Calculated properties

Task: estimate the r²SCAN result for a Hg dopant on an Au site (Hg<sub>Au</sub>) in a sheet of Au<sub>2</sub>SnF<sub>8</sub> (site fraction 1/6).
Answer: E<sub>vac</sub> − E<sub>CBM</sub> 7.8 eV

Q: What does r2SCANh give for a Pb dopant on a Bi site (Pb<sub>Bi</sub>) in NbBiMnO<sub>5</sub> [P1] (site fraction 1/4)?
A: The calculated max. energy gap near E<sub>F</sub> is 1.965 eV, the calculated energy of the lowest unoccupied state relative to the highest occupied state is 1.965 eV, the total spin magnetic moment of the cell is 1 Bohr magnetons and the maximum local spin moment is 4.364 Bohr magnetons.

Q: What does r²SCAN give for the Ga<sub>3</sub>PSb<sub>2</sub> (11-20) surface [P3m1] (film 8.3 angstroms in thickness)?
A: The E<sub>vac</sub> − E<sub>VBM</sub> is 4.9 eV.

Q: What does r²SCAN give for a Se dopant on a N site (Se<sub>N</sub>) in MoTaN [P4/nmm] (dopant: Se, 25%)?
A: The N(E) within ~0.4 eV of E<sub>F</sub> is 0.283 states/eV per atom.

Q: What does N12 give for the (11-20) surface of Mo2GaC [R3m] (9.0 Å film) (remark: doubtful: it includes the strain energy of another functional's geometry)?
A: The surface formation energy is 2.6 J/m2.

Task: estimate the GGA-PBEsol result for FePd3Au [C2/c].
Answer: minimum nearest-neighbour distance 2.695 Å

Q: What does r2SCAN+D3(BJ) give for an isolated sheet of WTaS<sub>3</sub>Se [Pm] (1-layer slab)?
A: The cleavage energy is 0.5 J/m2.

Task: estimate the TASK result for a Si dopant on a Ge site (Si<sub>Ge</sub>) in GaFe<sub>6</sub>Ge [P4/mmm] (site fraction 1/4).
Answer: N(E) within ~0.4 eV of E<sub>F</sub> 0.527 states/eV per atom, spin polarization around the Fermi energy -29.99 %, total spin magnetic moment of the cell 62.59 Bohr magnetons and maximum local spin moment 2.749 Bohr magnetons

Task: estimate the r2SCAN+rVV10 result for the neutral Ni self-interstitial (Ni<sub>i</sub>) in Nb<sub>2</sub>NiS<sub>6</sub> [C2/m] (27-atom supercell).
Answer: N(E) within ~0.4 eV of E<sub>F</sub> 0.214 states/eV per atom, spin polarization around the Fermi energy -13.00 %, total spin magnetic moment of the cell 1.205 Bohr magnetons and maximum local spin moment 1.123 Bohr magnetons

Task: estimate the LDA result for a sheet of SnGe2Te3 [P3m1] (1 layer) (remark: doubtful).
Answer: electron work function 4.0 eV

Task: estimate the PET-OMat-S (machine-learned potential) result for Re substituting for Sn in stannite Cu2HgSnSe4 [I-42m] (1 in 4).
Answer: energy of substitution 2.2 eV

Task: estimate the r²SCAN result for Ga<sub>2</sub>Nb<sub>3</sub>C [P4<sub>1</sub>32].
Answer: atomic volume 15 Å³ per atom

Q: What does TASK give for CuLi<sub>5</sub>O<sub>4</sub> [C2/m]?
A: The E<sub>onset</sub> (α = 10 μm⁻¹) is 2.061 eV, the R(589 nm) is 25.31 %, the real refractive index (589 nm) is 2.870, the imaginary part of the refractive index at 589 nm is 0.627, the real refractive index (193 nm) is 1.486 and the imaginary part of the refractive index at 193 nm is 0.031.

Task: estimate the r²SCAN result for a Si dopant on a Ge site (Si<sub>Ge</sub>) in Rh<sub>6</sub>CaGe<sub>3</sub>Sb [P-6m2] (site fraction 1/9).
Answer: energy of substitution -0.5 eV

Q: What does HSE06 give for Sr3CaZr4O12 [P-42m]?
A: The crystal density is 5.216 g/cc, the average nearest-neighbor distance ⟨d<sub>NN</sub>⟩ is 2.180 Å, the lattice parameter along the a axis is 5.738 Å, the c-axis lattice parameter is 8.312 Å, the mean nearest-neighbour (NN) distance of strontium for a coordination number of 8 is 2.737 Å and the mean nearest-neighbour (NN) distance of calcium for a coordination number of 8 is 2.691 Å.

Task: estimate the HSE06 result for the (110) surface of Sc5Sb4S [I4/mmm] (5.7 Å film) (remark: doubtful: it includes the strain energy of another functional's geometry).
Answer: surface formation energy 0.5 J/m2

Task: estimate the r²SCAN result for V<sub>4</sub>Ti<sub>3</sub>TaSi<sub>4</sub> [I4mm].
Answer: N(E) within ~0.4 eV of E<sub>F</sub> 0.477 states/eV per atom

Q: What does GGA-PBEsol give for a Ti dopant on a Cu site (Ti<sub>Cu</sub>) in Cu<sub>3</sub>AsS<sub>4</sub> [P-43m] (site fraction 1/12)?
A: The energy of substitution is -2.2 eV.

Q: What does HISS+SOC give for the ZnCsAs (11-20) surface [P-6m2] (film 6.3 angstroms in thickness)?
A: The E<sub>vac</sub> − E<sub>VBM</sub> is 3.9 eV.

Q: What does vdW-DF3-opt2 give for the Ba<sub>2</sub>HgAsBi (100) surface [Cmc2<sub>1</sub>] (film 9.5 angstroms in thickness) (remark: doubtful: it includes the strain energy of another functional's geometry)?
A: The surface formation energy is 0.7 J/m2.

Q: What does PET-OMAD-S (machine-learned potential) give for a Cs dopant on a Ba site (Cs<sub>Ba</sub>) (9-fold site) in Pt<sub>2</sub>SrBa<sub>3</sub>O<sub>9</sub> [P-3m1] (site fraction 1/6)?
A: The energy of substitution is 3.8 eV.

Q: What does GGA-PBEsol give for Ir<sub>2</sub>Zr<sub>2</sub>La [I4/mmm]?
A: The ΔE<sub>f</sub> is -0.7 eV per atom.

Q: What does vdW-DF3-opt2 give for neutral Au on the Ge site (Au<sub>Ge</sub>) in Au<sub>3</sub>SrGe [C2/m] (30-atom supercell)?
A: The N(E) within ~0.4 eV of E<sub>F</sub> is 0.349 states/eV per atom.

Q: What does optB88-vdW give for a neutral vacant Cd site (Va<sub>Cd</sub>) (site 1 of 2) in ZnCd<sub>2</sub>MgS<sub>4</sub> [R3m] (32-atom cell, μ<sub>i</sub> = μ<sub>i</sub>(pure element)) (remark: doubtful: it includes the strain energy of another functional's geometry)?
A: The defect formation energy is 3.7 eV.